First-principles data

crystal  space group  system  theory  remark  result
trigonal Al3Pd2  P-3m1  free-standing 0.63 nm diameter [0001] nanowire, periodic Al6Pd4 cell of 10 atoms, current parallel to the wire, at 300 K  PBEsol on rescaled r2SCAN geometries  not checked against measurements; gapped, so only thermal carriers conduct and the value is very unsure  ballistic conductance 0.0273 G₀; G_ballistic/A 0.0069 ×10¹⁵ S/m²; ballistic conductance per unit area normalised by its bulk value 0.0150; relative conductivity σ/σ_bulk (constant-τ approximation, same τ for both) 0.0061
bare Ir(111)  -  C atom (in C2H5N; bonded to 3 H and N) of the adsorbed product of the step NMe2* → MeN=CH2* + H* (earlier: NMe2 is adsorbed alone), coverage 0.98 per nm²  RPBE ΔSCF on r2SCAN+rVV10 geometries  its lab check passed, but had no case like this; the product may have lower forms  C 1s binding energy (referenced to the Fermi level, calibrated to one measured line) 284.96 eV
α-cristobalite SiO2(101) with a single-silanol density of 4.9 nm⁻²  -  band of the Si-O stretch of OH bonded to Si (mixed with the motion of the slab's own bonds; one mode per cell) at the reacting site after the step O-HfBr3* + H2S → O-HfBr2(SH)* + HBr (earlier: HfBr4 binds at O-H and loses Br as HBr), 1.6 nm² surface cell  r2SCAN+rVV10  not checked against measurements; the product may have lower forms  integrated IR absorption intensity per cell, polarised along the surface normal 51 km/mol
zinc-blende ZnS  -  phosphorus at the sulfur position, total magnetic moment 1 μB for q = 0 and 0 μB for q = -1  DD-r2SCAN  such values missed their lab check  relaxation energy in charge state 0, from the equilibrium geometry of charge state -1 0.42 eV; dimensionless Huang–Rhys coupling constant S for the defect relaxing in charge state 0 from its charge -1 geometry 19; effective phonon energy ħΩ in charge state 0, along the 0/-1 configuration coordinate 20 meV; relaxation energy in charge state -1, from the equilibrium geometry of charge state 0 0.60 eV; dimensionless Huang–Rhys coupling constant S for the defect relaxing in charge state -1 from its charge 0 geometry 20; effective phonon energy ħΩ in charge state -1, along the 0/-1 configuration coordinate 28 meV